First-principles data

We ran r2SCAN on Ag2HgGeSe4 (I-4) (elements: metals) and found that its minimum anti-site pair energy is 0.17 eV.

We ran r2SCAN on ZnMn₄S₈ (R3̄m) and found that its minimum anti-site pair energy is -0.03 eV.